Calculated properties

trigonal ordered Hf0.75Ti0.25Pd3 in P-3m1 / r²SCAN+D3(BJ)-ATM / calculated band-gap energy 0.00 eV